Calculated properties

r2SCAN-D4//ωB97X-D3(BJ) predicts that the gas-phase dissociative electron attachment e⁻ + SnCl2(NMe3) → SnCl2⁻ + NMe3 (remark: not checked against measurements) has a thermodynamic threshold energy at 0 K of -0.50 eV.

ωB97M-V//ωB97X-D3(BJ) predicts that the gas-phase dissociative ionization e⁻ + PtO → Pt⁺ + O + 2 e⁻ (remark: not checked against measurements; unsure, as CCSD(T) disagrees; includes a large, rough spin-orbit shift) has a thermodynamic threshold energy at 0 K of 12.33 eV.

PBE0-D3(BJ)//ωB97X-D3(BJ) predicts that the gas-phase ion-pair formation e⁻ + SH(NEtMe) → S(NEtMe)⁺ + H⁻ + e⁻ (remark: not checked against measurements) has a thermodynamic threshold energy at 0 K of 9.86 eV.

B2GP-PLYP-D3(BJ)//ωB97X-D3(BJ) gives the gas-phase DEA reaction InF3 + e⁻ → InF2⁻ + F (remark: not checked against measurements) a thermodynamic threshold energy at 0 K of 1.09 eV.

B2GP-PLYP-D3(BJ)//ωB97X-D3(BJ) predicts that the gas-phase dissociative ionization e⁻ + ZnMe2(OMe2) → ZnMe(OMe2)⁺ + CH3 + 2 e⁻ (remark: not checked against measurements) has a thermodynamic threshold energy at 0 K of 8.24 eV.

r2SCAN-D4//ωB97X-D3(BJ) predicts that the gas-phase dissociative ionization e⁻ + CuI2 → CuI + I⁺ + 2 e⁻ (remark: not checked against measurements; the double hybrid and the other functionals disagree) has a thermodynamic threshold energy at 0 K of 12.74 eV.

PBE0-D3(BJ)//ωB97X-D3(BJ) gives the gas-phase dissociative ionization e⁻ + Zr(SiMe3)Cl3 → Zr(SiMe3)Cl2⁺ (rearranged) + Cl + 2 e⁻ (remark: not checked against measurements) a thermodynamic threshold energy at 0 K of 11.36 eV.

B2GP-PLYP-D3(BJ)//ωB97X-D3(BJ) gives the gas-phase ion-pair formation e⁻ + B(vinyl)Cl2 → BCl2⁺ + C2H3⁻ + e⁻ (remark: not checked against measurements) a thermodynamic threshold energy at 0 K of 11.67 eV.

CCSD(T)//ωB97X-D3(BJ) gives the gas-phase dissociative electron attachment e⁻ + nPr → CH3CH2CH⁻ + H (parent molecule: propyl radical) (remark: not checked against measurements) a thermodynamic threshold energy at 0 K of 4.05 eV.

B2GP-PLYP-D3(BJ)//ωB97X-D3(BJ) predicts that the gas-phase dissociative ionization e⁻ + SiH3(NHMe) → SiH2(NHMe) + H⁺ + 2 e⁻ (remark: not checked against measurements) has a thermodynamic threshold energy at 0 K of 17.31 eV.

ωB97M-V//ωB97X-D3(BJ) gives the gas-phase dissociative electron attachment e⁻ + CuF(dmap) → CuF + dmap⁻ (dmap: 1-dimethylamino-2-propoxo) (remark: not checked against measurements) a thermodynamic threshold energy at 0 K of 1.60 eV.

r2SCAN-D4//ωB97X-D3(BJ) predicts that the gas-phase dissociative electron attachment e⁻ + SiMe(OEt)2 → SiMe(OEt) + OEt⁻ (remark: not checked against measurements) has a thermodynamic threshold energy at 0 K of 1.88 eV.

CCSD(T)//ωB97X-D3(BJ) gives the gas-phase dissociative electron attachment e⁻ + Ga(OEt)2 → Ga(OEt) + OEt⁻ (remark: not checked against measurements) a thermodynamic threshold energy at 0 K of -0.08 eV.

B2GP-PLYP-D3(BJ)//ωB97X-D3(BJ) predicts that the gas-phase electron-impact dissociative ionization In(O)H + e⁻ → H⁺ + InO + 2e⁻ (remark: not checked against measurements) has a thermodynamic threshold energy at 0 K of 16.09 eV.

B2GP-PLYP-D3(BJ)//ωB97X-D3(BJ) gives the gas-phase ion-pair formation e⁻ + IrO2H2 → IrO2H⁺ + H⁻ + e⁻ (remark: not checked against measurements) a thermodynamic threshold energy at 0 K of 11.98 eV.

PBE0-D3(BJ)//ωB97X-D3(BJ) gives the gas-phase dissociative electron attachment e⁻ + AlH(CF3) → AlH⁻ + CF3 (remark: not checked against measurements) a thermodynamic threshold energy at 0 K of 1.56 eV.

B2GP-PLYP-D3(BJ)//ωB97X-D3(BJ) predicts that the gas-phase dissociative electron attachment e⁻ + Hmmp → mmp + H⁻ (parent molecule: 1-methoxy-2-methyl-2-propanol, mmp: 1-methoxy-2-methyl-2-propoxyl radical) (remark: not checked against measurements) has a thermodynamic threshold energy at 0 K of 3.98 eV.

CCSD(T)//ωB97X-D3(BJ) predicts that the gas-phase EI fragmentation N2H2 + e⁻ → [NH]⁺ + NH + 2e⁻ (parent molecule: diazene) (remark: a ground state's spin is unsure; spin-contaminated) has a thermodynamic threshold energy at 0 K of 18.66 eV.

ωB97M-V//ωB97X-D3(BJ) predicts that the gas-phase ion-pair formation e⁻ + ZnCl(NEt2) → Zn(NEt2)⁺ + Cl⁻ + e⁻ (remark: not checked against measurements) has a thermodynamic threshold energy at 0 K of 8.20 eV.

r2SCAN-D4//ωB97X-D3(BJ) gives the gas-phase dissociative ionization e⁻ + MoCp(allyl) → MoCp + allyl⁺ + 2 e⁻ (remark: not checked against measurements; a ground state's spin is unsure) a thermodynamic threshold energy at 0 K of 11.73 eV.

B2GP-PLYP-D3(BJ)//ωB97X-D3(BJ) gives the gas-phase electron-impact dissociative ionization AlH2Cl + e⁻ → Cl⁺ + AlH2 + 2e⁻ (remark: not checked against measurements) a thermodynamic threshold energy at 0 K of 17.97 eV.

B2GP-PLYP-D3(BJ)//ωB97X-D3(BJ) predicts that the gas-phase dissociative electron attachment e⁻ + GaCl2(NEtMe) → GaCl(NEtMe)⁻ + Cl (remark: not checked against measurements) has a thermodynamic threshold energy at 0 K of 2.04 eV.

PBE0-D3(BJ)//ωB97X-D3(BJ) predicts that the gas-phase dissociative electron attachment e⁻ + Sn(tBu) → Sn + tBu⁻ (remark: not checked against measurements; an atom's spin-orbit lowering may be too small) has a thermodynamic threshold energy at 0 K of 1.92 eV.

ωB97M-V//ωB97X-D3(BJ) predicts that the gas-phase dissociative electron attachment e⁻ + Si(GeH3)(OMe)3 → Si(GeH3)(OMe)2⁻ + OCH3 (remark: not checked against measurements) has a thermodynamic threshold energy at 0 K of 3.30 eV.